Calculated properties

According to r²SCAN, Ti3Be7Si2 (C2) has an atomic volume of 11 Å^3/atom.
At the HSE level, MgCdZn2Sb4 (P21, no. 4) shows a calculated Eg of 0.7 eV.
At the r2SCAN+U level, VF2 (Pmn21) shows a calculated Eg of 2.6 eV.
According to r2SCAN+rVV10, a (001)-oriented LiBi3S5 surface (C2/m, no. 12) has a surface energy per unit area of 0.5 J/m2.
At the r²SCAN level, a (11-20)-oriented ReI3 surface (R-3m, no. 166) shows an E_vac − E_VBM of 5.7 eV.
According to r²SCAN, Zr3TiTe4 (P-6m2, no. 187) has a magnetic moment per atom of 0.0 μB per atom.
According to HSE06 with independent particles, at long wavelengths, Pb2FeOsO6 (R3) (wavelength: 193) has a zero-frequency refractive index n(0) from HSE06 bands in the IPA of 2.61 and a long-wavelength birefringence in the independent-particle approximation with HSE06 bands of 0.058.
At the r2SCAN+rVV10 level, LiY3MgAs4 (R3m, no. 160) shows a theoretical density of 4.86 g cm⁻³, a decomposition energy (negative if stable) of 23 meV per atom, a cohesive energy of 4.68 eV atom⁻¹ and a density of states at the Fermi level of 0.08 per eV per atom.
At the r²SCAN level, Li2In3Sn3 (P-3m1) shows a theoretical density of 5.32 g cm⁻³, a decomposition energy (negative if stable) of 17 meV per atom, a cohesive energy of 2.71 eV atom⁻¹ and a density of states at the Fermi level of 0.28 per eV per atom.
According to r²SCAN, a (11-20)-oriented Cd5Te4S surface (R3m, no. 160) has a surface energy per unit area of 0.2 J/m2.
According to HSE, LiHg2InS4 (I-42m, no. 121) has a ΔEf of -0.7 eV atom⁻¹.
According to vdW-DF-cx, MgAs2Te2Se2 (R-3m, no. 166) has an atomic volume of 25 Å^3/atom.
At the r²SCAN level, MnInAlS4 (I-4, no. 82) shows a modulus of elasticity in shear of 20 GPa and a Young's modulus of elasticity of 52 GPa.
According to r²SCAN, LaZn2PN4 (I-42m, no. 121) has a bulk elastic modulus of 165 GPa.
In the lab, TiO2 (anatase, I41/amd) shows a refractive index of 2.55 (visible). In the lab, TiO2 (rutile, P42/mnm) shows a size of the birefringence of 0.287 (at 589 nm). According to r2SCAN with independent particles and HSE06's gap, at long wavelengths, TiO2 (Pbcn) (gap: HSE06, wavelength: 405, thickness: 500) has a zero-frequency IPA refractive index n(0) of 2.43 and a long-wavelength birefringence in the independent-particle approximation of 0.102.
At the r²SCAN level, a (10-14)-oriented Y3MnNi8 surface (R3m, no. 160) shows a surface energy per unit area of 1.7 J/m2.
According to Meep, on r2SCAN, hexagonal ReB2 has a wire-grid PER at 365 nm of 27.4 dB and a wire-grid polarizer transmittance at 365 nm of 66 %.
According to r2SCAN+U, K2BiNi3O8 (P21/c, no. 14) has a calculated Eg of 0.7 eV.
According to r2SCAN+DMFT at 600 K, paramagnetic, with an assumed rate for phonons, Ba4MnNb3O12 (Im-3m) (double counting: following, bands: r2scan, kelvin: 600) has a DMFT resistivity at 600 K of 397 μΩ cm and a DMFT Seebeck coefficient at 600 K of -10 μV K⁻¹.
According to r²SCAN, a (210)-oriented NaPb2ReO6 surface (Pa-3, no. 205) (remark: perhaps lowered by a distortion) has a surface energy per unit area of 0.4 J/m2.
Experiment gives H2O (ice, P63/mmc) an optical gap of 7.4 eV (ultraviolet absorption edge). According to HSE06 with spin-orbit coupling, ice XI (H2O) has a HSE06 spin splitting at the conduction band minimum of 0.000 meV, a HSE06+SOC band gap of 7.30 eV, a spin splitting at the top of the valence band with the HSE06 hybrid functional of 1 meV, a HSE06 linear spin-splitting constant α_CBM of 0.00 eV Å, an Eg^dir − Eg (HSE06+SOC) of 0.21 eV and a valley splitting Δv of the valence band edge at the HSE06 level of 1 meV.
At the HSE level, Zn4SiO6 (P3, no. 143) shows a calculated Eg of 3.9 eV.
According to r²SCAN, Y2Zr3Rh2 (C2/c, no. 15) has a ΔEf of -0.5 eV atom⁻¹.
According to r2SCAN+rVV10, GaAl2As3 (I-4m2) has a modulus of elasticity in shear of 46 GPa and a Young's modulus of elasticity of 114 GPa.